optPBE-vdW gives La2Ru2Zn [C2/m, no. 12] a mean density of states in a window of roughly ±0.4 eV centred on EF of 0.749 states/eV per atom.

r2SCAN+D3(BJ) predicts that a neutral Ca-on-Se antisite (next to 3 Ca, 2 Sr and 1 Y) in SrCa2YSe4 [P2/m] (32-atom cell, from the pure elements) has an E_f of 8.22 eV.

hybrid DFT (HSE06) gives gallium substituting for aluminum (next to 3 Al, 2 Ni and 3 Pt) in PtNi3Cu2Al4 [P3m1, no. 156] (1/16 substitution) (remark: doubtful: it includes the strain energy of another functional's geometry) an energy of substitution of 0.41 eV.

r2SCAN+rVV10 gives a neutral aluminum-site vacancy in FeAlF6 [R-3, no. 148] (32-atom supercell, referenced to the pure elements) (remark: doubtful: it includes the strain energy of another functional's geometry) an E_f of 14.20 eV.

DFT (r2SCAN) gives scandium substituting for platinum in L12 PtNi3 [Pm-3m, no. 221] (1/8 substitution) a mean density of states in a window of roughly ±0.4 eV centred on EF of 1.050 states/eV per atom, a spin polarization around the Fermi energy of -65.44 %, a net spin magnetization integrated over the cell of 18.84 Bohr magnetons and a largest local spin magnetic moment μ_spin of 0.776 Bohr magnetons.

DFT (LDA) gives a (11-20)-oriented slab of MgHfAs2 (thickness t ≈ 8 Å (ordered-cell indices)) a work function of 4.51 eV.

SevenNet-0 (machine-learned potential) gives Ca3HfSn2N6 [C2/m, no. 12] an isotropic shear modulus μ (Hill approximation) of 64.76 GPa, a VRH-averaged elastic modulus E of 166.9 GPa, a highest Gamma-point phonon wavenumber of the calculated cell of 530.7 cm^-1, a mixing enthalpy with respect to R-3m CaHfN2 and R-3m CaSnN2 of 14.18 meV/atom, a Voigt-Reuss-Hill Poisson ratio ν_VRH of 0.288 and an aggregate compressional wave velocity VP of 5.816 km/s.

HISS predicts that Ti3TaGa2N2 [P3m1, no. 156] has a mean density of states in a window of roughly ±0.4 eV centred on EF of 0.322 states/eV per atom.

DFT (r2SCAN) predicts that a neutral Si-on-In antisite in Ca3CuIn3Si2 [P31m] (27-atom cell) has a mean density of states in a window of roughly ±0.4 eV centred on EF of 0.263 states/eV per atom.

DFT (r2SCAN) predicts that gallium substituting for antimony in Hf4SbAs2P [P-6m2, no. 187] (1/4 substitution) has a mean density of states in a window of roughly ±0.4 eV centred on EF of 0.342 states/eV per atom.

HISS+SOC gives a (010)-oriented In4AlP2Sb3 surface [Imm2, no. 44] (4.4 Å thick film) an ionization potential of 5.03 eV.

hybrid DFT (HSE06) predicts that a (100)-oriented AgAlO2 surface [Pna2_1, no. 33] (5.3 Å thick film) has a conduction band minimum below the vacuum level of 3.17 eV.